Task: estimate the r2SCAN molecular dynamics result for one impact of a neutral 5 eV Cl atom on rearranged form of amorphous Si3N4 with NH2 and NH (incident along the normal, on a line that passes 1.12 Å from N 4.2 Å below the top and 0.41 Å from Si 5.2 Å below the top, slab at 0 K, depths below the host's highest atom, negative above it) (remark: one trajectory, not a mean; a learned potential made the glass).
Answer: projectile depth after 74.8 fs 2.80 Å, projectile depth after 85.3 fs 3.13 Å, projectile depth after 131.8 fs 3.05 Å, projectile depth after 182.8 fs 1.96 Å, projectile depth after 253.3 fs 0.31 Å and projectile depth after 310.3 fs -0.72 Å